compound  symmetry  method  vibrational Helmholtz energy A_vib at 50 K [meV per atom]  vibrational Helmholtz energy A_vib at 100 K [meV per atom]  vibrational Helmholtz energy A_vib at 200 K [meV per atom]  vibrational Helmholtz energy A_vib at 298 K [meV per atom]  vibrational Helmholtz energy A_vib at 600 K [meV per atom]  vibrational Helmholtz energy A_vib at 1000 K [meV per atom]
Pd₃S  Cmcm  DFT (r2SCAN)  30  26  5  -27  -167  -411
Sc₃S₂  R3̄m  DFT (r2SCAN)  41  39  26  4  -108  -314
Zn2Mo3O8  P63mc  r²SCAN+U  72  71  64  50  -28  -186
Mg₁₄ZnMnO₁₆  Pmmm  r²SCAN+U  71  71  66  54  -17  -167
Nb₅Ge₃B  P6₃/mcm  DFT (r2SCAN)  42  40  27  3  -109  -317
AcSI  R3̄m  r²SCAN+rVV10  22  15  -13  -52  -216  -494
ordered Mg₀.₇₅Zn₀.₂₅O  Cmmm  DFT (r2SCAN)  68  68  62  49  -26  -181
molysite (ferric chloride)  R3̄  r²SCAN+U+rVV10  34  31  13  -15  -143  -373